Simulation summary

[AM05] indium yttrium aluminum nitride InYAl₂N₄ [Pmm2, #25] (remark: doubtful: it includes the strain energy of another functional's geometry): heat of formation = -1.0 eV per atom
[revTPSS] rock-salt HfN [Fm-3m]: heat of formation = -1.9 eV per atom [measured: formation enthalpy = -373.6 kJ/mol (cubic, 298 K)]
[PET-MAD-S 1.6 (machine-learned potential)] TaPtTe4 [P2/m] (remark: doubtful: it includes the strain energy of another functional's geometry): heat of formation = -0.3 eV per atom
[PBE] palladium cobalt selenide PdCoSe₂ [R-3m, #166]: heat of formation = -0.2 eV per atom
[MACE-MPA-0 (machine-learned potential)] tungsten diarsenide [I4/mmm, #139] (remark: doubtful: it includes the strain energy of another functional's geometry): heat of formation = 0.2 eV per atom
[RPBE] YInGa₄Al₂N₈ [Cm, #8] (remark: doubtful: it includes the strain energy of another functional's geometry): heat of formation = -0.7 eV per atom
[LDA] ordered Sn₀.₆₂₅Si₀.₃₇₅ [Cm, #8] (remark: doubtful: it includes the strain energy of another functional's geometry): heat of formation = 0.1 eV per atom
[PET-MAD-S 1.6 (machine-learned potential)] Pb3ZrF10 [Pmmm]: heat of formation = -3.1 eV per atom
[LDA] Pb2TiCrO6 [P4/mmm] (remark: doubtful: it includes the strain energy of another functional's geometry): heat of formation = -2.2 eV per atom
[LAK] cobalt monogermanide [P6₃/mmc, #194] (remark: doubtful: it includes the strain energy of another functional's geometry): heat of formation = 0.6 eV per atom
[SevenNet-l3i5 (machine-learned potential)] indium nickel antimonide InNiSb₂ [P-4m2, #115]: heat of formation = 0.1 eV per atom
[PET-MAD-S 1.6 (machine-learned potential)] LiScN₂F₂ [P2₁/c, #14]: heat of formation = -2.1 eV per atom
[r2SCAN] IrCu₃ intermetallic [Fm-3m, #225]: heat of formation = 0.2 eV per atom
[r2SCAN] Ta2TiW2C5 [C2/m]: heat of formation = -0.5 eV per atom
[PBE] NbSiC₂ [Pm, #6]: heat of formation = 0.1 eV per atom
[PBE+U] europium cobalt silicide EuCo₉Si₄ [I4/mcm, #140]: heat of formation = -0.4 eV per atom
[LDA] ordered ZrS₀.₂₅Se₁.₇₅ [C2, #5]: heat of formation = -1.0 eV per atom
[SCAN] PtMoSe₃Te [P3m1, #156] (remark: doubtful: it includes the strain energy of another functional's geometry): heat of formation = -0.3 eV per atom
[PBE] HgZnTe2 [P-4m2]: heat of formation = -0.3 eV per atom
[PET-OMAD-S (machine-learned potential)] AgCuSn intermetallic [I4mm, #107]: heat of formation = 0.1 eV per atom
[MACE-MPA-0 (machine-learned potential)] Ru2P3 [P63/mmc]: heat of formation = -0.2 eV per atom
[PBE] tungsten chromium phosphide WCrP₄ [Cm, #8]: heat of formation = -0.4 eV per atom
[r2SCAN] HfZrSe4, sheet (remark: doubtful: it includes the strain energy of another functional's geometry): heat of formation = -1.5 eV per atom
[PBE] ordered PbI₀.₂₅Br₁.₇₅ [Cm, #8] (remark: doubtful: it includes the strain energy of another functional's geometry): heat of formation = -1.0 eV per atom
[PBEsol] BAlAsSb [R3m, #160]: heat of formation = 0.1 eV per atom
[PBE] nickel silicide Ni₇Si₄ [P-6m2, #187] (remark: doubtful: it includes the strain energy of another functional's geometry): heat of formation = -0.4 eV per atom
[MACE-MPA-0+D3(BJ) (machine-learned potential)] ordered Mg₂Zr₀.₅Ti₀.₅O₄ [C2/m, #12]: heat of formation = -3.1 eV per atom
[PBE] molybdenum cobalt germanide MoCo₃Ge₄ [R3, #146] (remark: doubtful: it includes the strain energy of another functional's geometry): heat of formation = 0.0 eV per atom
[PBE+U] In2CrFe3O9 [Ama2]: heat of formation = -1.9 eV per atom
[optB88-vdW] ordered Si₀.₅Ge₀.₅ [C2/c, #15] (remark: doubtful: it includes the strain energy of another functional's geometry): heat of formation = 0.0 eV per atom
[PBEsol] SrPbZr2O6 [Pmm2]: heat of formation = -3.1 eV per atom
[PET-OMAD-S (machine-learned potential)] In3Ga2PSb4 [R3m]: heat of formation = -0.1 eV per atom